Simulation summary

Q: What does r2SCAN+rVV10 give for monoclinic Ta2MoSe6 (C2/m)?
A: The unscreened Drude plasma energy is 1.68 eV, the smallest eigenvalue of the unscreened plasma frequency tensor is 0.89 eV, the energy of the lowest-lying plasmon is 21.01 eV, the solar absorptance of an opaque sample is 63 %, the visible transmittance T_vis at a film thickness of 10 nm is 36 % and the hyperbolic bandwidth is 0.01 eV.

Q: What does r²SCAN give for tetragonal ordered Hf0.5Zr0.5NiCuAl (P-4m2)?
A: The unscreened Drude plasma energy is 3.63 eV, the energy of the lowest-lying plasmon is 15.63 eV, the solar absorptance of an opaque sample is 48 %, the visible transmittance T_vis at a film thickness of 10 nm is 36 %, the hyperbolic bandwidth is 0.00 eV and the mean imaginary dielectric constant ε₂ due to interband transitions at wavelengths of 800 to 2500 nm is 34.

Task: estimate the r²SCAN result for orthorhombic SrRu2Al10 (Cmcm).
Answer: unscreened Drude plasma energy 2.45 eV, smallest eigenvalue of the unscreened plasma frequency tensor 2.30 eV, energy of the lowest-lying plasmon 16.29 eV, solar absorptance of an opaque sample 44 %, visible transmittance T_vis at a film thickness of 10 nm 14 % and hyperbolic bandwidth 0.00 eV

Task: estimate the r²SCAN result for orthorhombic CaAl3 (Pmmn).
Answer: unscreened Drude plasma energy 4.89 eV, smallest eigenvalue of the unscreened plasma frequency tensor 2.71 eV, energy of the lowest-lying plasmon 13.29 eV, LSPR quality factor −ε′/ε″ (λ = 633 nm) 0.24, solar absorptance of an opaque sample 33 % and visible transmittance T_vis at a film thickness of 10 nm 15 %

Q: What does r²SCAN give for LiBa2OsO6 (Fm-3m)?
A: The unscreened Drude plasma energy is 1.14 eV, the energy of the lowest-lying plasmon is 0.81 eV, the extent of the optically clear region above the plasmon energy is 1.20 eV, the solar absorptance of an opaque sample is 75 %, the visible transmittance T_vis at a film thickness of 10 nm is 66 % and the mean imaginary dielectric constant ε₂ due to interband transitions at wavelengths of 800 to 2500 nm is 0.21.

Q: What does r²SCAN give for Y2Ni5Cu5 (Pmmm)?
A: The unscreened Drude plasma energy is 3.82 eV, the smallest eigenvalue of the unscreened plasma frequency tensor is 3.06 eV, the energy of the lowest-lying plasmon is 12.19 eV, the LSPR quality factor −ε′/ε″ (λ = 633 nm) is 0.54, the solar absorptance of an opaque sample is 34 % and the visible transmittance T_vis at a film thickness of 10 nm is 26 %.

Task: estimate the r2SCAN+rVV10 result for triclinic CdBiSb (P-1).
Answer: unscreened Drude plasma energy 4.45 eV, smallest eigenvalue of the unscreened plasma frequency tensor 2.38 eV, energy of the lowest-lying plasmon 11.78 eV, LSPR quality factor −ε′/ε″ (λ = 633 nm) 0.14, solar absorptance of an opaque sample 35 % and visible transmittance T_vis at a film thickness of 10 nm 14 %

Task: estimate the r²SCAN result for Ti2In (I4/mmm).
Answer: unscreened Drude plasma energy 3.45 eV, energy of the lowest-lying plasmon 14.61 eV, solar absorptance of an opaque sample 47 %, visible transmittance T_vis at a film thickness of 10 nm 25 % and mean imaginary dielectric constant ε₂ due to interband transitions at wavelengths of 800 to 2500 nm 26

Q: What does r2SCAN+rVV10 give for LaScTe2 (R-3m)?
A: The unscreened Drude plasma energy is 4.55 eV, the smallest eigenvalue of the unscreened plasma frequency tensor is 4.43 eV, the energy of the lowest-lying plasmon is 14.98 eV, the solar absorptance of an opaque sample is 51 %, the visible transmittance T_vis at a film thickness of 10 nm is 76 % and the hyperbolic bandwidth is 0.00 eV.

Q: What does r²SCAN give for hexagonal Hf4CuGaC2 (P-6m2)?
A: The unscreened Drude plasma energy is 3.67 eV, the smallest eigenvalue of the unscreened plasma frequency tensor is 2.29 eV, the energy of the lowest-lying plasmon is 17.69 eV, the LSPR quality factor −ε′/ε″ (λ = 633 nm) is 0.07, the solar absorptance of an opaque sample is 46 % and the visible transmittance T_vis at a film thickness of 10 nm is 40 %.

Task: estimate the r²SCAN result for Sr2Rh3ZnSn4 (P-4m2).
Answer: unscreened Drude plasma energy 4.37 eV, smallest eigenvalue of the unscreened plasma frequency tensor 3.20 eV, energy of the lowest-lying plasmon 11.95 eV, LSPR quality factor −ε′/ε″ (λ = 633 nm) 0.40, solar absorptance of an opaque sample 37 % and visible transmittance T_vis at a film thickness of 10 nm 37 %

Task: estimate the r²SCAN result for SmOsSi3 (I4mm).
Answer: unscreened Drude plasma energy 4.30 eV, smallest eigenvalue of the unscreened plasma frequency tensor 3.89 eV, energy of the lowest-lying plasmon 18.25 eV, solar absorptance of an opaque sample 44 %, visible transmittance T_vis at a film thickness of 10 nm 18 % and hyperbolic bandwidth 0.00 eV

Q: What does r²SCAN give for orthorhombic Zr2Co2Ga (Immm)?
A: The unscreened Drude plasma energy is 3.85 eV, the smallest eigenvalue of the unscreened plasma frequency tensor is 2.96 eV, the energy of the lowest-lying plasmon is 15.74 eV, the LSPR quality factor −ε′/ε″ (λ = 633 nm) is 0.01, the solar absorptance of an opaque sample is 42 % and the visible transmittance T_vis at a film thickness of 10 nm is 23 %.

Q: What does r²SCAN give for tetragonal ZrFe4Zn8 (I4/mmm)?
A: The unscreened Drude plasma energy is 2.98 eV, the energy of the lowest-lying plasmon is 14.15 eV, the solar absorptance of an opaque sample is 43 %, the visible transmittance T_vis at a film thickness of 10 nm is 22 %, the hyperbolic bandwidth is 0.00 eV and the mean imaginary dielectric constant ε₂ due to interband transitions at wavelengths of 800 to 2500 nm is 36.

Q: What does r²SCAN give for tetragonal TiV2Pt (P42/mmc)?
A: The unscreened Drude plasma energy is 3.08 eV, the smallest eigenvalue of the unscreened plasma frequency tensor is 2.54 eV, the energy of the lowest-lying plasmon is 10.93 eV, the LSPR quality factor −ε′/ε″ (λ = 633 nm) is 0.31, the solar absorptance of an opaque sample is 34 % and the visible transmittance T_vis at a film thickness of 10 nm is 15 %.

Q: What does r2SCAN+rVV10 give for monoclinic CaLa2YSe4 (P2/m)?
A: The unscreened Drude plasma energy is 4.20 eV, the smallest eigenvalue of the unscreened plasma frequency tensor is 3.99 eV, the energy of the lowest-lying plasmon is 11.28 eV, the LSPR quality factor −ε′/ε″ (λ = 633 nm) is 0.04, the solar absorptance of an opaque sample is 48 % and the visible transmittance T_vis at a film thickness of 10 nm is 74 %.